{"compound": "orthorhombic Hf5W", "space_group": "Cmmm", "method": "DFT (LDA)", "density of states N(E) averaged over approximately E_F ± 0.4 eV [states/eV per atom]": 1.128}
{"compound": "tetragonal Ir3Pt", "space_group": "I4/mmm", "system": "neutral C interstitial, 32-atom simulation cell", "method": "r²SCAN+SOC", "density of states N(E) averaged over approximately E_F ± 0.4 eV [states/eV per atom]": 1.029}